DFT results

compound & space group & system & functional & remark & result \\
\hline
MgFePO5 & No. 1 & neutral H in an interstitial position (H_i), pure-element reservoirs, 32-atom supercell & optB88-vdW & doubtful: it includes the strain energy of another functional's geometry & formation enthalpy -0.41 eV \\
WTi2VO8 & No. 65 & - & DFT (PBEsol) & not the ground state & calculated band gap 0.00 eV \\